Computed values

| Crystal | Space group | System | Method | Result |
|---|---|---|---|---|
| chalcopyrite CdGeAs2 | - | - | r²SCAN+rVV10 with HSE06 band edges | p-type doping limit above the VBM -0.32 eV; n-type doping limit (E_CBM − E_F) -0.51 eV |
| TaRuAs | F-43m | Se on As's site, in the growth that favours it most | r²SCAN with HSE06 band edges | formation energy (E_F = E_g/2) 1.13 eV |
| Au2Al | Pnma | (001) surface, ending in Au over Au and Al | r²SCAN | vacuum work function 4.89 eV |
| P2TeS6 | R3 | Cl on S's site, site 9b at -0.01 0.31 0.97 | r²SCAN+rVV10 with HSE06 band edges | (+1/0) defect level above the top of the valence band 1.09 eV; (+1/0) defect level below the bottom of the conduction band 0.90 eV; (0/-1) defect level above the top of the valence band 1.27 eV; (0/-1) defect level below the bottom of the conduction band 0.73 eV |